DFT results

With PET-OMat-S (machine-learned potential), we obtain for Ti2RhNiSb2 (R3m) a Voigt–Reuss–Hill shear modulus of 54.17 GPa, an aggregate Young's modulus Y (VRH) of 142.2 GPa, an elastic stiffness coefficient c11 of 199.6 GPa, an elastic stiffness coefficient c12 of 92.16 GPa, an elastic stiffness coefficient c13 of 86.71 GPa and an elastic stiffness coefficient c33 of 208.6 GPa. Calculations on the (001) Sr2AlO4 surface (No. 139) (12.4 Å thin film) with SG4 yield a DOS within ~0.2 eV of EF of 1.087 states/eV per atom. Calculations on In2GeSTe2 (No. 107) with HSE12s yield a DOS within ~0.4 eV of EF of 0.368 states/eV per atom. Calculations on IrCo2Cu2Al5 (No. 12) with GGA-PBEsol yield a wavenumber of the lowest-lying optical phonon at the Brillouin zone centre (negative if imaginary) of 98.49 1/cm. Calculations on a neutral Rb vacancy in Cs2RbK2CuSb2 (R-3m) (32-atom cell) with LDA (remark: doubtful: the smearing may have much effect on the result) yield a total magnetic moment per cell of 0.003 μ_B and a highest spin moment of any atom of 0.000 μ_B. With PBEsol+DMFT, we obtain for Sr2CrTaO6 (No. 87) (remark: not the ground state) a maximum PM-phase persistent d-shell moment of 2.890 μ_B and a largest equal-time local magnetic moment of any d shell of 3.039 μ_B. With PBEsol+DMFT, we obtain for Y2CuO4 (Cmce) a calculated Eg of 0.40 eV. With MACE-MPA-0 (machine-learned potential), we obtain for a neutral Cu interstitial defect (Cu(i)) in Ga6AlPAs6 (No. 160) (42-atom cell, μi = μi(pure element)) an E_form of 1.33 eV. Calculations on the (11-20) CsHSe surface (No. 160) (11.2 Å thin film) with HLE17 yield an IP of 5.37 eV. Calculations on Zn substituting for Ge in SrMg6Ge2 (P4/mmm) (1 in 8) with r²SCAN (remark: doubtful) yield a substitution energy E_sub of 0.60 eV. With HISS, we obtain for Cd2SnS2Se (No. 156) a calculated Eg (direct) of 1.639 eV. Calculations on the (11-20) Y2RhZn6 surface (No. 164) (8.4 Å thin film) with r²SCAN yield a ⟨dNN⟩ of 2.598 angstrom, an extent of the slab's atomic coordinates along the surface normal of 8.039 angstrom and a shortest interatomic distance of 2.465 angstrom. With r²SCAN, we obtain for the (010) Bi3SbTe2 surface (No. 15) (13.9 Å thin film) an electron work function of 3.74 eV. With r2SCAN+SOC, we obtain for the (010) Mo2C surface (No. 58) (5.2 Å thin film) an electron work function of 3.64 eV. In the lab, Mo2C (phase not stated) shows a work function of 4.74 eV. Calculations on Mn3B2 (No. 127) with GGA-PBEsol yield a polycrystalline shear wave velocity of 4.864 km/s and a θD from the mean sound velocity of 789.0 K. With PBEsol+SOC, we obtain for the (100) double perovskite Sr2CoOsO6 surface (No. 87) (5.5 Å thin film) (remark: doubtful) an electron work function of 4.00 eV.